First-principles data

Hf3Zr4N7 (R3), O substituting for N (site 2 of 3), 1 in 14 / DFT-PBEsol / density of states within about 0.4 eV of the Fermi level: 0.326 states/eV per atom
hexagonal Ta2Co3Sn (P63/mmc, hexagonal) / r²SCAN+rVV10 / density of states within about 0.4 eV of the Fermi level: 1.104 states/eV per atom
hexagonal Sc2PBi (P63/mmc, hexagonal), As on the Bi site (As_Bi), 1 out of 8 / DFT-r2SCAN / density of states within about 0.4 eV of the Fermi level: 0.372 states/eV per atom
monoclinic Pd3TeSe3 (Cm, monoclinic) / rev-vdW-DF2 / density of states within about 0.4 eV of the Fermi level: 0.512 states/eV per atom
NbVC (P3m1), neutral Nb-on-V antisite (site 2 of 3), 36-atom cell / optB88-vdW / density of states within about 0.4 eV of the Fermi level: 0.631 states/eV per atom
rhombohedral Hf2InN (R-3m, rhombohedral) / WC / density of states within about 0.4 eV of the Fermi level: 0.370 states/eV per atom
trigonal Y3AgIn3Ge2 (P31m, trigonal), neutral interstitial Ag (Ag_i), 27-atom host supercell / HSEsol / density of states within about 0.4 eV of the Fermi level: 0.358 states/eV per atom
In (Im-3m) / DFT-PBEsol (remark: doubtful) / density of states within about 0.4 eV of the Fermi level: 0.554 states/eV per atom
monoclinic Y6PSe3S2 (C2/m, monoclinic) / DFT (LDA) / density of states within about 0.4 eV of the Fermi level: 0.377 states/eV per atom
rhombohedral Ca2IrB (R3m, rhombohedral), Ga on the B site (Ga_B), 1 out of 13 / WC / density of states within about 0.4 eV of the Fermi level: 0.580 states/eV per atom
trigonal Y2HfP3 (P-3m1, trigonal), neutral missing Y atom (v_Y), 24-atom host supercell / r²SCAN+SOC / density of states within about 0.4 eV of the Fermi level: 0.191 states/eV per atom
trigonal Ca3AuSn3Ge2 (P31m, trigonal), neutral missing Ge atom (v_Ge), 27-atom host supercell / DFT-r2SCAN / density of states within about 0.4 eV of the Fermi level: 0.361 states/eV per atom